Calculated properties

HSE06 hybrid DFT run on Cd2Hg2ZnTe5 (cadmium mercury zinc telluride) [I-4m2, no. 119] finished: computed smallest direct gap = 0.813 eV
BLYP run on BaSr8Ca4, (100) film, about 7 Å thick (on the ordered crystal's own axes), with Na for the outermost Ca finished: computed band gap = 0.0 eV
HSE06 hybrid DFT run on intermetallic Sr2IrZn [R3m, no. 160], substitutional zirconium on the strontium site (site 1 of 2), 1/14 substitution (remark: doubtful: it includes the strain energy of another functional's geometry) finished: substitution energy = 0.3 eV
MS1 run on Mg4STe3 [Pmn21, no. 31], substitutional arsenic on the sulfur site, 1/4 substitution finished: net spin moment of the cell = 0.999 μB, largest spin moment on one atom = 0.294 μB
DFT-LDA run on intermetallic Mg4AgIn5(110) slab [P4/mmm, no. 123], 4.5 Å slab finished: computed band gap = 0.0 eV
DFT (PBEsol) run on Sn2Ge5Si [Cm, no. 8], neutral silicon monovacancy, cell size N_atoms = 32 (remark: doubtful: it relaxed to a cell whose proportions differ from the given one's by over 8%) finished: density of states within about 0.4 eV of the Fermi level = 0.204 states/eV per atom
r2SCAN meta-GGA run on intermetallic CaMgAuIn(010) slab [Cmc21, no. 36], 5.2 Å slab finished: surface energy = 0.8 J/m2
DFT (PBEsol) run on Ga7Al3 [P-1], Li substituting for Ga (site 4 of 4), 1 in 28 finished: lattice constant a = 2.919 Å, lattice constant b = 5.709 Å, lattice constant c = 10.82 Å, mean distance from the doped site to its 12 nearest neighbours = 2.847 Å, change in volume per atom = 0.679 %
HSE06 hybrid DFT run on IrIn2BiO8 (iridium indium bismuth oxide) [Cmmm, no. 65] (remark: not the ground state) finished: largest spin moment on one atom = 1.012 μB
HSE06 hybrid DFT run on Au5Sb3 [Pmm2], neutral Au-on-Sb antisite (site 3 of 3), 32-atom cell, Au-rich (remark: doubtful: it includes the strain energy of another functional's geometry) finished: defect formation energy = 0.4 eV
DFT (PBEsol) run on intermetallic RuCuPt3Al2 [I4mm, no. 107] finished: density of states within about 0.4 eV of the Fermi level = 0.713 states/eV per atom, energy of mixing from RuCu4Al2 and RuPt4Al2 in the I4mm structure = -112.1 meV/atom
MACE-MPA-0 (machine-learned potential) run on Sr2MgRh4As3 (strontium magnesium rhodium arsenide) [C222, no. 21], substitutional tin on the arsenic site (4-fold site), 1/9 substitution (remark: doubtful) finished: substitution energy = 0.2 eV